Computed values

RPBE on r²SCAN geometries predicts that Bi solute in hexagonal TiB2 (space group No. 191) (element-rich limits at μi = μi(pure element) or where a vacancy formation energy reaches zero, other compounds neglected) (remark: the same calculation in r2SCAN missed its lab check; may not be converged with the cell's size; this route is in doubt) has a Ti-rich equilibrium activation enthalpy of diffusion via V_Ti, with its most stable site as the zero of energy of 9.57 eV and an equilibrium activation energy for diffusion by the Ti vacancy mechanism, relative to its most stable site (B-rich limit) of 6.47 eV.